First-principles data

Q: What does rev-vdW-DF2 give for CH3 adsorbed on Si-terminated NbSi2(10-12) precovered with 3.9 Cl per nm² (1.53 nm² cell)?
A: The nearest surface Si distance from adsorbate C is 1.91 angstrom and the adsorbate C–H bond length is 1.10 angstrom.

Q: What does rev-vdW-DF2 give for CH3 adsorbed on Ru/Si-terminated CsCl-type RuSi(110) precovered with 14.4 Si per nm² (0.97 nm² cell) (remark: the surface itself rearranges; the layer rearranges into a higher form than its reference, and a lower one may exist)?
A: The nearest surface Si distance from adsorbate C is 1.90 angstrom and the adsorbate C–H bond length is 1.10 angstrom.

Q: What does rev-vdW-DF2 give for Zr(cyclo[C(CH2)CHCHCHCH])(CH3O)(MeCp)(CH3) adsorbed on Si-terminated ZrSi2(021) (axes c < a < b)?
A: The nearest surface Si distance from adsorbate C is 1.94 angstrom, the nearest surface Zr distance from adsorbate C is 2.82 angstrom, the nearest surface Zr distance from adsorbate H is 2.27 angstrom, the maximum Zr–C bond distance in the adsorbate is 2.60 angstrom, the longest C-C bond length in the adsorbate is 1.50 angstrom and the adsorbate Zr–O bond length is 1.96 angstrom.